Li$_{2}$AgAl in F$\bar{4}$3m, No. 216 / LDA (VWN) / DOS near E$_{F}$ (about ±0.2 eV) 0.323 states/eV per atom / ⟨v$_{F}$⟩ 9.931 10⁵ m/s
CoAuAl$_{2}$ in Fm$\bar{3}$m, No. 225, keeping the CoCuAl$_{2}$ lattice / r²SCAN / DOS near E$_{F}$ (about ±0.2 eV) 0.545 states/eV per atom / ⟨v$_{F}$⟩ 4.371 10⁵ m/s / electron spin polarization in an energy window around E$_{F}$ -62.78 % / largest local magnetic moment (spin contribution) 0.941 μ_B
ScNi$_{2}$Si$_{2}$ in I4/mmm, No. 139 / WC / DOS near E$_{F}$ (about ±0.2 eV) 0.701 states/eV per atom
AgCuAl in F$\bar{4}$3m, No. 216 / GGA-PBE / DOS near E$_{F}$ (about ±0.2 eV) 0.377 states/eV per atom / ⟨v$_{F}$⟩ 11.59 10⁵ m/s